Computed values

compound	space group	case	theory	remark	result
α-SiO$_2$ (quartz) (10-10) with 7.6 vicinal Si–OH per nm²	-	etch step (*O)SiF3 + HF(g) → *OH + SiF4(g) (HF breaking the last Si-O back bond, with a neighbouring group of the surface as the proton's relay; once the site has reacted with 2 HF), 1.31 nm² supercell	HSE06-D3(BJ)//r²SCAN+rVV10 with a ωB97M-V cluster correction	r2SCAN+rVV10 missed its lab check on barriers; a better way to the gas may need less; a higher saddle may lie on the way; other bonds change too; the saddle covers only a later part of the step	overall E$_a$ (max. rise from any state to a later one, incl. desorption) 0.81 eV
4-atom Al cluster on TiN(111) terminated by a complete F layer at the positions of the next N layer	-	unreacted with the surface	RPBE	the same calculation in r2SCAN+rVV10 missed its lab check; rests on an intact structure that is metastable against reacting with the surface; an idealized termination	E(heaped or upright) − E(flat-lying) -0.06 eV
BP (space group F-43m) doped with C to 2.7×10²¹ cm⁻³ (6.25% substitution of B)	-	periodic dopants in the neutral charge state, lattice vectors of the r2SCAN-relaxed undoped host, spin-orbit effects omitted	LAK on r²SCAN geometries	not checked against measurements	Fermi energy measured from the bottom of the conduction band in the dopant-free host with as many added electrons and a uniform neutralizing background 0.462 eV
diffusion of the pair of substitutional Co and a vacancy on Ru sites in bulk CsCl-type RuAl	-	-	RPBE	not checked against measurements	activation energy for migration 2.03 eV
wurtzite GaN	P63mc	Ca on Ga's site next to Ca on Ga's site, charge -1, spin 1/2, about Cs symmetry, nucleus: Ga with 4 N at 1.91 to 1.94 Å, 1.91 Å from the atom with the most spin, mean of 2 alike	HSE06	the isotropic part lacks core polarization	⁶⁹Ga principal hyperfine coupling constant (smallest in magnitude) -95.6 MHz; ⁶⁹Ga A-tensor eigenvalue of intermediate magnitude -97.4 MHz; largest-magnitude principal value of the ⁶⁹Ga hyperfine tensor -101 MHz
Ru at the Rh(111)/N-terminated wurtzite AlN(000-1) coincidence interface	-	substituting at the Rh site of greatest compression, areal density one solute per 0.75 nm², 4:3 cell matching, rotation angle 30°, AlN in-plane strains of -0.1% and -0.1%	r²SCAN	not checked against measurements; an idealized interface, with no sites tried inside the AlN	E$_{seg}$ relative to a substitutional site in bulk Rh (negative if bound) 0.17 eV
C substituting for O near the a-Al$_2$O$_3$/a-InGaZnO$_4$ interface	-	within non-crystalline InGaZnO$_4$, 0.1 Å from interface no. 2	HSE06	one site in one model; shallow levels aren't counted; includes a wider rearrangement of the stack; its depth differs with its charge	charge state stable throughout the band gap of amorphous InGaZnO$_4$ 6 e
silicon carbodiimide nitride	Aea2	$\mathrm{Pb_{C}}$, Δμ$_i$ = 0 for all elements, relative to the elemental phases	HSE06	not checked against measurements	formation energy for E$_F$ in the middle of the band gap 5.37 eV; favoured charge state with the Fermi energy at the middle of the band gap -1 e; ΔE$_f$(q = +1) with the Fermi energy at the VBM 4.52 eV; ΔE$_f$(q = 0) with the Fermi energy at the VBM 5.63 eV; ΔE$_f$(q = -1) with the Fermi energy at the VBM 8.27 eV; ΔE$_f$(q = -2) with the Fermi energy at the VBM 11.49 eV
rutile (titania)	-	$\mathrm{Ni_{Ti}}$, charge +2, spin 1, about Cs symmetry, nucleus: Ni with 6 O at 1.85 to 1.87 Å, part of the defect, 1.86 Å from the atom with the most spin	DD-PBE0 on HSE06 geometries	a lower, rearranged state exists; the ground state is unsure	Voronoi spin population of the atom 0.008 electrons
thermal ALD of TiSi2 on Si/Ti-terminated C54-TiSi2(131) (axes a < b < c) from Ti(N(CH3)2)3Cp, then Si2H6	-	doses: 10 Pa for 2 s then 100 Pa for 10 s, with 5 s purges	a mean-field microkinetic model on rev-vdW-DF2 (worse than guessing on published processes)	this model missed its lab check; the precursor already loosens a ligand as it lands; the model has no sink for the precursor's carbon, so any that stays limits growth; saturation is unsure, as dense layers rebuild the surface; no growth of TiSi2, with solid SiC favoured; that may be false, as this functional puts deposition too far uphill	net Si deposition per ALD cycle at 400 °C 0.00 atoms/nm²; net Ti deposition per ALD cycle at 400 °C 0.00 atoms/nm²
CuAu-ordered GaAlAs2	P-4m2	Nb on Ga's site, an ordered alloy	HSE06	-	maximum stable charge state 1 e; lowest value of q among the stable charge states 0.00 e
the reaction SiH4* → SiH3* + H* on Mo(321) precovered with 10.8 F per nm²	-	1.11 nm² cell	r²SCAN+rVV10//rev-vdW-DF2	the same calculation in rev-vdW-DF2 missed its lab check on clean surfaces' barriers; the saddle has no imaginary mode on a rigid slab; the layer rearranges into a higher form than its reference, and a lower one may exist	transition-state energy relative to the gas-phase reactant -0.76 eV
HF-adsorbed fluorinated w-ZnO(10-10) (rearranged, with surface F, 4.5 HF/nm²)	-	surface unit cell of 1.34 nm²	RPBE//r²SCAN+rVV10	a rebuilt layer, which a real surface needn't reach	ΔV$_{vac}$ relative to the unmodified surface, referenced to the bulk-like potential in the slab interior -0.39 eV
zinc-blende AlAs	F-43m	vacancy of As, net spin 0 μB at charge +3 and 1 μB at charge +2	HSE06	one charge is never the lowest (negative U)	(2+/3+) thermodynamic transition level above the valence band edge 0.46 eV; (2+/3+) thermodynamic transition level below the conduction band edge 1.62 eV
a-InGaZnO$_4$ (6.9 OH/nm²)	-	surface O atom (bonded to Zn and Ga, and to Si of the adsorbate; 0.5 Å below the adsorbate-free surface's top heavy atom) beside intact adsorbed SiH2(NEt2)2, coverage = 0.43/nm2	r²SCAN on r²SCAN+rVV10 geometries	one small patch, and a learned potential made the glass; the surface is metastable, as it has a lower form; at best metastable, as a reacted form is lower; a bond of the surface opens	net Bader charge of the oxygen atom in the ground state -1.45 e; Bader charge on core-ionised O, counting the hole's positive charge -0.88 e
Ru in the core of the Σ13 (320)[001] STGB in FCC Cu	-	substitutional at Cu site, 1.45 solute atoms/nm²	r²SCAN	-	shortest Ru–Cu interatomic distance 2.66 Å; Bader charge of the Ru solute -0.14 e; extra boundary-normal displacement of the grains compared with the clean boundary (positive = expansion) 0.00 Å
Pca2₁ Hf$_{0.5}$Zr$_{0.5}$O$_2$ with 6.25% Sn on the cation sites	-	(111) epitaxial film, biaxial strain of 0%, alloy modelled by one Hf$_{15}$Zr$_{15}$Sn$_2$O$_{64}$ SQS, spatially uniform switching via a tetragonal structure	r²SCAN	not checked against measurements	ferroelectric switching energy barrier 58.3 meV per formula unit; energy of the switched state referenced to the as-built state, dopants staying on the same sites 1.5 meV per formula unit; half the switched polarization along c 49.7 μC/cm2
bilayer of HfSSe (Se-Hf-S from the bottom) on GaSe sliding from AbbA BaC to AbbA CbA stacking	-	stacking listed bottom to top, anions in uppercase, layers strained to a common in-plane lattice constant	HSE06-D3(BJ) on r²SCAN+rVV10 geometries	not checked against measurements	change in the vacuum-to-vacuum electric potential difference, top minus bottom -33.3 mV; half the magnitude of the change in 2D out-of-plane polarization on switching 0.147 pC/m
Cp adsorbed on Si/Ti-terminated Ti5Si3(0001)	-	-	rev-vdW-DF2	the program warned about an electronic state	Bader charge on the adsorbate (net) -0.69 e; adsorption-induced work function change at a coverage of one adsorbate per 1.44 nm² -0.37 eV; highest harmonic vibrational frequency of the adsorbate 3153 cm^-1
near-interface Ga-O bond (regular, non-defective) in the Al$_2$SiO$_5$/GaN(0001) stack	-	0.1 Å into the amorphous Al2SiO5 from interface 1, the Ga face, (0001), of GaN against Al2SiO5, total charge 0, reaction: Ga-O + H2 → Ga-H + H-O	RPBE	one path at one site in one model; the products have a lower arrangement; not checked against measurements	E$_{FS}$ relative to neutral site + H$_2$(g) 2.44 eV
Sn_4 cluster on the clean RuO$_2$(110) surface	-	lowest-energy geometry found, no chemical reaction with the support	PBEsol	the same calculation in r2SCAN+rVV10 missed its lab check; the slab's magnetism may be an artefact	cluster binding energy per atom vs. separated adatoms on the surface (positive = bound) -0.04 eV; detachment energy of one atom to an isolated adatom -0.03 eV; E_2 + E_2 − E$_N$ (adsorbed clusters, N the total number of atoms) -0.22 eV
near-interface V_O, monoclinic ZrO$_2$(001) on amorphous SiO$_2$	-	0.5 Å deep, m-ZrO$_2$ side of interface 2, 1×Si + 2×Zr coordinated site	HSE06	one site in one model	net spin magnetic moment in charge state +2 0.00 μB; shortest Si-Zr distance across the vacancy in charge state +2 3.68 Å
In-P bond breaking by acid hydrolysis (H$_3$O⁺, aqueous) in the In(OH)$_2$(H$_2$O)-PH$_2$ cluster model of InP	-	microsolvated with 1 extra H2O, 1 mol·L⁻¹ etchant, hydrolysis mechanism	PBE0-D3(BJ)/SMD//B3LYP-D4	this method missed its lab check; the change with temperature is unreliable; the metal has fewer neighbors than in many solids, so may react far more easily than its film; the metal may hold too few waters; with so few waters the barrier may be far off; ωB97M-V's barriers on metals are below measured ones	log10 of the Eyring rate constant per bond (s⁻¹) at 80 °C and 1 M etchant -1.1; log10 of the Eyring rate constant per bond (s⁻¹) at 160 °C and 1 M etchant 1.0
alpha-Al2O3	R-3c	Hf on Al's site next to Si on Al's site, in its lowest form at each charge	HSE06	not checked against measurements	formation energy relative to the unstrained crystal at -1.5% hydrostatic volume strain, defect charge 0 406 meV; formation energy relative to the unstrained crystal at +1.5% hydrostatic volume strain, defect charge 0 -396 meV; change in defect formation energy at -2% biaxial strain in the (001) plane for charge state 0 957 meV; change in defect formation energy at +2% biaxial strain in the (001) plane for charge state 0 -919 meV; formation energy at -1% strain under [100] uniaxial stress relative to the unstrained crystal, charge state 0, energetically most favourable orientation 164 meV; formation energy at +1% strain under [100] uniaxial stress relative to the unstrained crystal, charge state 0, energetically most favourable orientation -164 meV